Simulation summary

We ran ωB97M-V/C-PCM//B3LYP-D4 on the aqueous SiH(SiH3)2-H + OH⁻ reaction (Si-H cleavage, Si cluster model) (6 further explicit waters, etchant at 1 mol/L, associative path) (remark: this method missed its lab check) and found that its relative Gibbs energy of the pre-reactive complex (25 °C, separated reactants as zero) is 34.8 kJ/mol, its Gibbs free energy of the first transition state (Si-O bond formation) relative to the separated reactants at 25 °C is 48.6 kJ/mol, its Gibbs free energy change for forming the intermediate adduct from the separated reactants at 25 °C is 33.0 kJ/mol, its ΔG‡ of TS2 (Si–H scission with H transfer, 25 °C) measured from the separated reactants is 73.7 kJ/mol and its Gibbs free energy of the product complex relative to the separated reactants at 25 °C is -54.1 kJ/mol.
When the aqueous cleavage of the Sn-O bond of Sn(OH)3-OIn(OH)2(H2O) (a cluster model of an oxide of In, Ga, Zn or Sn, such as IGZO or ITO) by OH⁻ (3 further explicit waters, etchant at 1 mol/L, hydrolysis) is calculated with LC-ωPBE-D3(BJ)/SMD//B3LYP-D4 (remark: this method missed its lab check; includes the metal's uptake of water; the metal may hold too few waters; forms with a further bridge, which can be much lower, were left out), the relative Gibbs energy of the pre-reactive complex (25 °C, separated reactants as zero) is -112.7 kJ/mol, the Gibbs free energy of activation for Sn–O bond cleavage at 25 °C relative to the separated reactants is -73.0 kJ/mol and the Gibbs free energy of the product complex relative to the separated reactants at 25 °C is -74.3 kJ/mol.
When the aqueous cleavage of the Si-O bond of SiF-O at a corner of the cage Si4O6, whose other corners bear H (a cluster model of SiO2) by OH⁻ (3 further explicit waters, etchant at 1 mol/L, associative path) is calculated with r2SCAN-D4/SMD//B3LYP-D4 (remark: this method missed its lab check), the relative Gibbs energy of the pre-reactive complex (25 °C, separated reactants as zero) is 34.9 kJ/mol, the ΔG‡(TS1) vs. separated reactants (Si–O formation + H transfer, 25 °C) is 36.6 kJ/mol, the Gibbs free energy change for forming the intermediate adduct from the separated reactants at 25 °C is -66.8 kJ/mol, the ΔG‡(TS2) with respect to the separated reactants for Si–O bond scission at 25 °C is -64.1 kJ/mol and the Gibbs free energy of the product complex relative to the separated reactants at 25 °C is -128.4 kJ/mol.
We ran LC-ωPBE-D3(BJ)/SMD//B3LYP-D4 on hydrolytic Si–N scission by liquid H2O in a Si(OH)3-NH2 cluster representing silicon nitride (4 further explicit waters, in pure water, associative path) (remark: this method missed its lab check) and found that its relative Gibbs energy of the pre-reactive complex (25 °C, separated reactants as zero) is 14.3 kJ/mol, its ΔG‡(TS1) vs. separated reactants (Si–O formation + H transfer, 25 °C) is 54.1 kJ/mol, its ΔG for forming the first intermediate, an adduct, from the separate reactants at 25 °C is 50.8 kJ/mol, its ΔG of the second intermediate vs. separated reactants (adduct, 25 °C) is -4.4 kJ/mol, its Gibbs free energy of TS3 (Si-N bond cleavage) relative to the separated reactants at 25 °C is 13.5 kJ/mol and its Gibbs free energy of the product complex relative to the separated reactants at 25 °C is -20.8 kJ/mol.
When the aqueous oxidation of the Si-H bond of Si-H on the dimer of a nine-atom cage cut from Si(100) and capped with H (a cluster model of silicon) by H2O2 (3 further explicit waters, etchant at 1 mol/L, multistep oxidation) is calculated with ωB97M-V/C-PCM//B3LYP-D4 (remark: this method missed its lab check), the relative Gibbs energy of the pre-reactive complex (25 °C, separated reactants as zero) is 30.2 kJ/mol, the ΔG‡(TS1) relative to separated reactants (Si–O formation + 2 H transfers, 25 °C) is 119.4 kJ/mol, the Gibbs free energy change for forming the intermediate adduct from the separated reactants at 25 °C is 115.7 kJ/mol, the ΔG‡ of TS2 measured from the separated reactants at 25 °C (H–O formation with Si–H and O–O scission) is 142.9 kJ/mol and the Gibbs free energy of the product complex relative to the separated reactants at 25 °C is -380.1 kJ/mol.
When Si–O bond cleavage in Si(OSiH3)3-OH (a cluster model of SiO2) by HF in aqueous solution (3 further explicit waters, etchant at 1 mol/L, associative path) is calculated with r2SCAN-D4/SMD//B3LYP-D4 (remark: this method missed its lab check), the relative Gibbs energy of the pre-reactive complex (25 °C, separated reactants as zero) is 19.1 kJ/mol, the ΔG‡(TS1) relative to separated reactants (Si–F formation + 2 H transfers, 25 °C) is 52.5 kJ/mol, the ΔG for forming the first intermediate, an adduct, from the separate reactants at 25 °C is 43.2 kJ/mol, the TS2 free energy vs. free reactants (2 H transfers, 25 °C) is 42.2 kJ/mol, the ΔG of the second intermediate vs. separated reactants (adduct, 25 °C) is 24.7 kJ/mol and the Gibbs free energy of TS3 (Si-O bond cleavage) relative to the separated reactants at 25 °C is 40.6 kJ/mol.
We ran LC-ωPBE-D3(BJ)/SMD//B3LYP-D4 on HF2⁻-induced Si–Si cleavage of Si(SiH3)(OH)F-SiH3 in water (cluster model for Si) (3 further explicit waters, etchant at 1 mol/L, associative path) (remark: this method missed its lab check) and found that its relative Gibbs energy of the pre-reactive complex (25 °C, separated reactants as zero) is 21.0 kJ/mol, its ΔG‡(TS1) vs. separated reactants (Si–F formation + H transfer, 25 °C) is 28.9 kJ/mol, its ΔG for forming the first intermediate, an adduct, from the separate reactants at 25 °C is 13.2 kJ/mol, its ΔG(TS2, Si–Si cleavage) vs. separated reactants at 25 °C is 74.9 kJ/mol, its Gibbs free energy of the second intermediate (bond cleaved, new group on the central atom) relative to the separated reactants at 25 °C is 64.9 kJ/mol and its ΔG‡ of TS3 (step with 2 H transfers) with respect to the separated reactants at 25 °C is 63.7 kJ/mol.
When Ge–Ge bond cleavage in the SiGe cluster model GeH(GeH3)(SiH3)-GeH3 by F⁻ in aqueous solution (3 further explicit waters, etchant at 1 mol/L, direct path with no adduct) is calculated with ωB97M-V/SMD//B3LYP-D4 (remark: this method missed its lab check), the relative Gibbs energy of the pre-reactive complex (25 °C, separated reactants as zero) is 33.9 kJ/mol, the ΔG of the intermediate vs. separated reactants (bond broken, new group bound to the center, 25 °C) is 137.7 kJ/mol, the free energy of the second transition state (Ge–O bond formation and hydrogen transfer) with respect to the isolated reactants at 25 °C is 163.4 kJ/mol and the Gibbs free energy of the product complex relative to the separated reactants at 25 °C is 70.3 kJ/mol.
We ran ωB97M-V/C-PCM//B3LYP-D4 on rupture of the Si–O bond of Si(OSiH3)2(OH)-OSiH3 (a molecular model of SiO2) by F⁻-assisted water attack in aqueous medium (3 further explicit waters, etchant at 1 mol/L, associative path) (remark: this method missed its lab check) and found that its relative Gibbs energy of the pre-reactive complex (25 °C, separated reactants as zero) is 19.6 kJ/mol, its Gibbs free energy of the first transition state (Si-O bond formation) relative to the separated reactants at 25 °C is 51.2 kJ/mol, its ΔG for forming the first intermediate, an adduct, from the separate reactants at 25 °C is 46.4 kJ/mol, its TS2 free energy vs. free reactants (2 H transfers, 25 °C) is 63.0 kJ/mol, its ΔG of the second intermediate vs. separated reactants (adduct, 25 °C) is 56.2 kJ/mol and its G_rel of the 3rd intermediate (adduct, T = 25 °C, zero at isolated reactants) is 59.7 kJ/mol.
When the aqueous oxidation of the Si-H bond of Si(SiH3)3-H (a cluster model of silicon) by H2O2 with HF (3 further explicit waters, etchant at 1 mol/L, its parts already together, one-step oxidation) is calculated with ωB97M-V/SMD//B3LYP-D4 (remark: this method missed its lab check), the relative Gibbs energy of the pre-reactive complex (25 °C, separated reactants as zero) is 24.8 kJ/mol and the Gibbs free energy of the product complex relative to the separated reactants at 25 °C is -380.2 kJ/mol.
We ran ωB97M-V/SMD//B3LYP-D4 on SiF3–OSi(OH)3 + H2O (aqueous Si–O cleavage assisted by HF, SiO2 cluster model) (3 further explicit waters, etchant at 1 mol/L, associative path) (remark: this method missed its lab check) and found that its relative Gibbs energy of the pre-reactive complex (25 °C, separated reactants as zero) is 22.4 kJ/mol, its ΔG‡(TS1) vs. separated reactants (Si–O formation + H transfer, 25 °C) is 28.0 kJ/mol, its ΔG for forming the first intermediate, an adduct, from the separate reactants at 25 °C is 18.5 kJ/mol, its ΔG of the second intermediate vs. separated reactants (adduct, 25 °C) is 15.2 kJ/mol, its G_rel of the 3rd intermediate (adduct, T = 25 °C, zero at isolated reactants) is 32.7 kJ/mol and its ΔG‡ of TS4 (Si–O bond scission) measured from the separated reactants at 25 °C is 36.6 kJ/mol.
When Si(GeH3)(OH)2–GeH3 + H2O (aqueous Si–Ge cleavage assisted by NH3, SiGe cluster model) (3 further explicit waters, etchant at 1 mol/L, associative path) is calculated with ωB97M-V/C-PCM//B3LYP-D4 (remark: this method missed its lab check), the relative Gibbs energy of the pre-reactive complex (25 °C, separated reactants as zero) is 15.6 kJ/mol, the ΔG for forming the first intermediate, an adduct, from the separate reactants at 25 °C is 54.0 kJ/mol, the Gibbs free energy of the second intermediate (bond cleaved, new group on the central atom) relative to the separated reactants at 25 °C is -1.7 kJ/mol, the free energy of the H-transfer transition state TS3 relative to the isolated reactants at 25 °C is 10.6 kJ/mol and the Gibbs free energy of the product complex relative to the separated reactants at 25 °C is -67.0 kJ/mol.
When the breaking of the Ge-Si bond in a cluster model of SiGe, GeH(SiH3)(OH)-SiH3, on reaction with OH⁻ in the aqueous phase (3 further explicit waters, etchant at 1 mol/L, associative path) is calculated with LC-ωPBE-D3(BJ)/SMD//B3LYP-D4 (remark: this method missed its lab check), the relative Gibbs energy of the pre-reactive complex (25 °C, separated reactants as zero) is 12.9 kJ/mol, the ΔG‡(TS1) vs. separated reactants (Ge–O formation + H transfer, 25 °C) is 39.6 kJ/mol, the ΔG for forming the first intermediate, an adduct, from the separate reactants at 25 °C is 38.9 kJ/mol, the ΔG‡(TS2) with respect to the separated reactants for Ge–Si bond scission at 25 °C is 95.8 kJ/mol, the Gibbs free energy of the second intermediate (bond cleaved, new group on the central atom) relative to the separated reactants at 25 °C is 92.0 kJ/mol and the free energy of the H-transfer transition state TS3 relative to the isolated reactants at 25 °C is 96.6 kJ/mol.
When the Si–Si cleavage step in silicon wet etching by aqueous HF/acetic acid (cluster model SiH(SiH3)2-SiH3) (3 further explicit waters, etchant at 1 mol/L, its parts already together, associative path) is calculated with ωB97M-V/C-PCM//B3LYP-D4 (remark: this method missed its lab check), the relative Gibbs energy of the pre-reactive complex (25 °C, separated reactants as zero) is 52.5 kJ/mol, the ΔG‡(TS1) relative to separated reactants (Si–F formation + 3 H transfers, 25 °C) is 122.0 kJ/mol, the Gibbs free energy change for forming the intermediate adduct from the separated reactants at 25 °C is 102.1 kJ/mol, the Gibbs free energy of TS2 (Si–Si cleavage and H transfer) relative to the separated reactants at 25 °C is 136.3 kJ/mol and the Gibbs free energy of the product complex relative to the separated reactants at 25 °C is -37.5 kJ/mol.
When the aqueous oxidation of the Si-Si bond of SiH2(OH)-SiH2PH2 (a cluster model of phosphorus-doped silicon) by HO2⁻ (3 further explicit waters, etchant at 1 mol/L, multistep oxidation) is calculated with ωB97M-V/SMD//B3LYP-D4 (remark: this method missed its lab check), the relative Gibbs energy of the pre-reactive complex (25 °C, separated reactants as zero) is -12.9 kJ/mol, the Gibbs free energy of the first transition state (Si-O bond formation) relative to the separated reactants at 25 °C is 19.8 kJ/mol, the Gibbs free energy change for forming the intermediate adduct from the separated reactants at 25 °C is -4.6 kJ/mol, the relative Gibbs energy of TS2 at 25 °C (forming Si-O, breaking Si-Si and O-O, transferring H, separated reactants = 0) is 11.7 kJ/mol and the Gibbs free energy of the product complex relative to the separated reactants at 25 °C is -544.7 kJ/mol.
We ran LC-ωPBE-D3(BJ)/SMD//B3LYP-D4 on Si-H bond cleavage in Si(GeH3)2(OH)-H (SiGe cluster model) by aqueous OH⁻ (3 further explicit waters, etchant at 1 mol/L, associative path) (remark: this method missed its lab check) and found that its relative Gibbs energy of the pre-reactive complex (25 °C, separated reactants as zero) is -11.0 kJ/mol, its ΔG‡(TS1) relative to separated reactants (Si–O formation + 2 H transfers, 25 °C) is 50.5 kJ/mol, its ΔG for forming the first intermediate, an adduct, from the separate reactants at 25 °C is 16.6 kJ/mol, its ΔG‡(TS2) with respect to the separated reactants for Si–H bond scission at 25 °C is 51.6 kJ/mol, its Gibbs free energy of the second intermediate (bond cleaved, new group on the central atom) relative to the separated reactants at 25 °C is 33.2 kJ/mol and its Gibbs free energy of the product complex relative to the separated reactants at 25 °C is -75.4 kJ/mol.
When the cleavage of the SiH2-Si backbond by HF2⁻ in water on an edge of the H-capped Si10 cage model of Si(100) (3 further explicit waters, etchant at 1 mol/L, associative path) is calculated with PBE0-D3(BJ)/SMD//B3LYP-D4 (remark: this method missed its lab check), the relative Gibbs energy of the pre-reactive complex (25 °C, separated reactants as zero) is 26.9 kJ/mol, the ΔG‡(TS1) relative to separated reactants (Si–F formation + 2 H transfers, 25 °C) is 70.9 kJ/mol, the ΔG for forming the first intermediate, an adduct, from the separate reactants at 25 °C is 55.9 kJ/mol, the Gibbs free energy of the second intermediate (bond cleaved, new group on the central atom) relative to the separated reactants at 25 °C is 86.2 kJ/mol, the free energy of the H-transfer transition state TS3 relative to the isolated reactants at 25 °C is 86.1 kJ/mol and the Gibbs free energy of the product complex relative to the separated reactants at 25 °C is -19.7 kJ/mol.
When the aqueous cleavage of the Si-O bond of Si(OH)3-OSiH3 (a cluster model of SiO2) by water (helped by F⁻) (3 further explicit waters, etchant at 1 mol/L, associative path) is calculated with ωB97M-V/C-PCM//B3LYP-D4 (remark: this method missed its lab check), the relative Gibbs energy of the pre-reactive complex (25 °C, separated reactants as zero) is 0.6 kJ/mol, the ΔG‡(TS1) vs. separated reactants (Si–O formation + H transfer, 25 °C) is 65.9 kJ/mol, the Gibbs free energy change for forming the intermediate adduct from the separated reactants at 25 °C is 47.5 kJ/mol, the ΔG_TS2 (Si-O breaking + H transfer, T = 25 °C, relative to the free reactants) is 64.5 kJ/mol and the Gibbs free energy of the product complex relative to the separated reactants at 25 °C is 13.3 kJ/mol.
When the breaking of the Y-O bond in a cluster model of Y2O3, YCl2(H2O)-OY(OH)2(H2O), on reaction with OH⁻ in the aqueous phase (3 further explicit waters, etchant at 1 mol/L, hydrolysis) is calculated with r2SCAN-D4/SMD//B3LYP-D4 (remark: this method missed its lab check; includes the metal's uptake of water; the metal may hold too few waters; forms with a further bridge, which can be much lower, were left out), the relative Gibbs energy of the pre-reactive complex (25 °C, separated reactants as zero) is -91.1 kJ/mol and the Gibbs free energy of the product complex relative to the separated reactants at 25 °C is -43.3 kJ/mol.
When the aqueous cleavage of the Si-Si bond of SiH3-SiH3 (a cluster model of silicon) by water (helped by HF) (3 further explicit waters, etchant at 1 mol/L, direct path with no adduct) is calculated with r2SCAN-D4/SMD//B3LYP-D4 (remark: this method missed its lab check), the relative Gibbs energy of the pre-reactive complex (25 °C, separated reactants as zero) is 27.5 kJ/mol, the ΔG‡ relative to separated reactants (Si-O forming, Si-Si breaking, 5 H transfers, 25 °C) is 133.5 kJ/mol and the Gibbs free energy of the product complex relative to the separated reactants at 25 °C is -41.3 kJ/mol.
We ran ωB97M-V/C-PCM//B3LYP-D4 on the oxidative attack of HO2⁻ on the Si–Si bond of the Si(OH)3–SiH3 cluster model of Si in water (4 further explicit waters, etchant at 1 mol/L, multistep oxidation) (remark: this method missed its lab check) and found that its relative Gibbs energy of the pre-reactive complex (25 °C, separated reactants as zero) is -24.8 kJ/mol, its Gibbs free energy of the first transition state (Si-O bond formation) relative to the separated reactants at 25 °C is 13.5 kJ/mol, its Gibbs free energy change for forming the intermediate adduct from the separated reactants at 25 °C is -10.8 kJ/mol, its relative Gibbs energy of TS2 at 25 °C (forming Si-O, breaking Si-Si and O-O, transferring H, separated reactants = 0) is 20.7 kJ/mol and its Gibbs free energy of the product complex relative to the separated reactants at 25 °C is -574.3 kJ/mol.
When the acid-hydrolytic rupture of the Si–N linkage of Si(NH2)3-NHSi(OH)3 (a molecular model of silicon nitride) by H3O⁺ in aqueous media (3 further explicit waters, etchant at 1 mol/L, associative path) is calculated with PBE0-D3(BJ)/SMD//B3LYP-D4 (remark: this method missed its lab check), the relative Gibbs energy of the pre-reactive complex (25 °C, separated reactants as zero) is -25.2 kJ/mol, the Gibbs free energy of the first transition state (Si-O bond formation) relative to the separated reactants at 25 °C is -5.4 kJ/mol, the ΔG for forming the first intermediate, an adduct, from the separate reactants at 25 °C is -19.3 kJ/mol, the ΔG of the second intermediate vs. separated reactants (adduct, 25 °C) is -9.3 kJ/mol, the ΔG‡ of TS3 (step with 2 H transfers) with respect to the separated reactants at 25 °C is -9.9 kJ/mol and the G_rel of the 3rd intermediate (adduct, T = 25 °C, zero at isolated reactants) is -82.6 kJ/mol.
When the reaction of OH⁻ with GeH(GeH3)(OH)-H (a germanium cluster model) in water that breaks the Ge–H bond (3 further explicit waters, etchant at 1 mol/L, associative path) is calculated with LC-ωPBE-D3(BJ)/SMD//B3LYP-D4 (remark: this method missed its lab check), the relative Gibbs energy of the pre-reactive complex (25 °C, separated reactants as zero) is 18.5 kJ/mol, the ΔG‡(TS1) vs. separated reactants (Ge–O formation + H transfer, 25 °C) is 43.6 kJ/mol, the ΔG for forming the first intermediate, an adduct, from the separate reactants at 25 °C is 38.3 kJ/mol, the ΔG‡(TS2) with respect to the separated reactants for Ge–H bond scission at 25 °C is 115.9 kJ/mol, the Gibbs free energy of the second intermediate (bond cleaved, new group on the central atom) relative to the separated reactants at 25 °C is 96.2 kJ/mol and the free energy of the H-transfer transition state TS3 relative to the isolated reactants at 25 °C is 101.0 kJ/mol.
When aqueous-phase Ge–H bond breaking by F⁻ attack on a GeH(GeH3)2–H cluster representing germanium (4 further explicit waters, etchant at 1 mol/L, direct path with no adduct) is calculated with PBE0-D3(BJ)/SMD//B3LYP-D4 (remark: this method missed its lab check), the relative Gibbs energy of the pre-reactive complex (25 °C, separated reactants as zero) is 31.1 kJ/mol, the activation free energy ΔG‡ for Ge–H scission with Ge–F bond formation and H transfer at 25 °C (referenced to infinitely separated reactants) is 161.7 kJ/mol and the Gibbs free energy of the product complex relative to the separated reactants at 25 °C is 62.6 kJ/mol.
When the aqueous cleavage of the Si-Sn bond of Si(OH)3-SnH3 (a cluster model of SiGeSn) by HF (3 further explicit waters, etchant at 1 mol/L, associative path) is calculated with ωB97M-V/C-PCM//B3LYP-D4 (remark: this method missed its lab check), the relative Gibbs energy of the pre-reactive complex (25 °C, separated reactants as zero) is 24.9 kJ/mol, the ΔG‡(TS1) vs. separated reactants (Si–F formation + H transfer, 25 °C) is 61.2 kJ/mol, the ΔG for forming the first intermediate, an adduct, from the separate reactants at 25 °C is 37.2 kJ/mol, the ΔG‡(TS2) with respect to the separated reactants for Si–Sn bond scission at 25 °C is 43.2 kJ/mol, the Gibbs free energy of the second intermediate (bond cleaved, new group on the central atom) relative to the separated reactants at 25 °C is 14.9 kJ/mol and the free energy of the H-transfer transition state TS3 relative to the isolated reactants at 25 °C is 14.1 kJ/mol.
We ran PBE0-D3(BJ)/SMD//B3LYP-D4 on Si-N bond breaking by HF(aq) in a cluster model of polysilazane or H-rich silicon nitride (SiH(NH2)2-NHSiH3) (3 further explicit waters, etchant at 1 mol/L, associative path) (remark: this method missed its lab check) and found that its relative Gibbs energy of the pre-reactive complex (25 °C, separated reactants as zero) is 3.1 kJ/mol, its Gibbs free energy of the first transition state (Si-F bond formation) relative to the separated reactants at 25 °C is 16.2 kJ/mol, its ΔG for forming the first intermediate, an adduct, from the separate reactants at 25 °C is -47.7 kJ/mol, its ΔG of the second intermediate vs. separated reactants (adduct, 25 °C) is -4.7 kJ/mol, its relative Gibbs energy of TS3 at 25 °C (Si-O bond formation and H transfer, separated reactants = 0) is 13.9 kJ/mol and its G_rel of the 3rd intermediate (adduct, T = 25 °C, zero at isolated reactants) is -59.8 kJ/mol.
We ran LC-ωPBE-D3(BJ)/SMD//B3LYP-D4 on Si(OH)3–OSi(OH)3 + H2O (aqueous Si–O cleavage assisted by H2SO4, SiO2 cluster model) (3 further explicit waters, etchant at 1 mol/L, its parts already together, associative path) (remark: this method missed its lab check) and found that its relative Gibbs energy of the pre-reactive complex (25 °C, separated reactants as zero) is 8.3 kJ/mol, its ΔG for forming the first intermediate, an adduct, from the separate reactants at 25 °C is 56.4 kJ/mol, its TS2 free energy referenced to the free reactants (H-transfer step, T = 25 °C) is 73.0 kJ/mol, its ΔG of the second intermediate vs. separated reactants (adduct, 25 °C) is 72.9 kJ/mol, its relative Gibbs energy of TS3 (Si-O scission and H transfer, 25 °C, separated reactants = 0) is 74.4 kJ/mol and its Gibbs free energy of the product complex relative to the separated reactants at 25 °C is 38.9 kJ/mol.
When the breaking of the Si-N bond in a cluster model of SiCN, Si(NH2)3-N(CH3)2, on reaction with OH⁻ in the aqueous phase (3 further explicit waters, etchant at 1 mol/L, associative path) is calculated with PBE0-D3(BJ)/SMD//B3LYP-D4 (remark: this method missed its lab check), the relative Gibbs energy of the pre-reactive complex (25 °C, separated reactants as zero) is 30.7 kJ/mol, the ΔG‡(TS1) vs. separated reactants (Si–O formation + H transfer, 25 °C) is 69.9 kJ/mol, the ΔG for forming the first intermediate, an adduct, from the separate reactants at 25 °C is 49.8 kJ/mol, the ΔG of the second intermediate vs. separated reactants (adduct, 25 °C) is 20.2 kJ/mol, the Gibbs free energy of TS3 (Si-N bond cleavage) relative to the separated reactants at 25 °C is 24.3 kJ/mol and the Gibbs free energy of the product complex relative to the separated reactants at 25 °C is -42.9 kJ/mol.
When Si–O bond cleavage in the silicon oxynitride cluster model Si(NHSiH3)(OSiH3)(OH)-OSiH3 by OH⁻ in aqueous solution (3 further explicit waters, etchant at 1 mol/L, associative path) is calculated with ωB97M-V/SMD//B3LYP-D4 (remark: this method missed its lab check), the relative Gibbs energy of the pre-reactive complex (25 °C, separated reactants as zero) is -10.0 kJ/mol, the ΔG‡(TS1) vs. separated reactants (Si–O formation + H transfer, 25 °C) is 35.3 kJ/mol, the Gibbs free energy change for forming the intermediate adduct from the separated reactants at 25 °C is -2.3 kJ/mol, the ΔG‡(TS2) with respect to the separated reactants for Si–O bond scission at 25 °C is 24.3 kJ/mol and the Gibbs free energy of the product complex relative to the separated reactants at 25 °C is -8.3 kJ/mol.
We ran PBE0-D3(BJ)/SMD//B3LYP-D4 on the cleavage of the Si-N bond in Si(NH2)2(OH)-NHSiH3 (a Si3N4 model cluster) by aqueous F⁻ (3 further explicit waters, etchant at 1 mol/L, associative path) (remark: this method missed its lab check) and found that its relative Gibbs energy of the pre-reactive complex (25 °C, separated reactants as zero) is 20.0 kJ/mol, its Gibbs free energy of the first transition state (Si-F bond formation) relative to the separated reactants at 25 °C is 54.7 kJ/mol, its ΔG for forming the first intermediate, an adduct, from the separate reactants at 25 °C is 36.2 kJ/mol, its TS2 free energy referenced to the free reactants (H-transfer step, T = 25 °C) is 66.9 kJ/mol, its ΔG of the second intermediate vs. separated reactants (adduct, 25 °C) is 64.5 kJ/mol and its relative Gibbs energy of TS3 (Si-N scission and H transfer, 25 °C, separated reactants = 0) is 68.5 kJ/mol.
When Si–Si oxidation in SiH(OH)2–SiH3 (Si cluster model) by CH3COOOH(aq) (3 further explicit waters, etchant at 1 mol/L, multistep oxidation) is calculated with PBE0-D3(BJ)/SMD//B3LYP-D4 (remark: this method missed its lab check), the relative Gibbs energy of the pre-reactive complex (25 °C, separated reactants as zero) is 13.7 kJ/mol, the Gibbs free energy change for forming the intermediate adduct from the separated reactants at 25 °C is 64.0 kJ/mol, the relative Gibbs energy of TS2 at 25 °C (forming Si-O, breaking Si-Si and O-O, transferring H, separated reactants = 0) is 62.2 kJ/mol and the Gibbs free energy of the product complex relative to the separated reactants at 25 °C is -522.3 kJ/mol.
When Si-C bond breaking by OH⁻ in the water-solvated SiF3-CH3 cluster model of a low-permittivity organosilicate (3 further explicit waters, etchant at 1 mol/L, associative path) is calculated with DLPNO-CCSD(T)/CBS//B3LYP-D4 plus ωB97M-V/SMD solvation (remark: this method missed its lab check), the relative Gibbs energy of the pre-reactive complex (25 °C, separated reactants as zero) is 33.2 kJ/mol, the ΔG‡(TS1) vs. separated reactants (Si–O formation + H transfer, 25 °C) is 39.7 kJ/mol, the Gibbs free energy change for forming the intermediate adduct from the separated reactants at 25 °C is -43.1 kJ/mol, the Gibbs energy of the second transition state relative to the separated reactants (Si-O forms, Si-C breaks and H transfer, 25 °C) is 105.2 kJ/mol and the Gibbs free energy of the product complex relative to the separated reactants at 25 °C is -149.7 kJ/mol.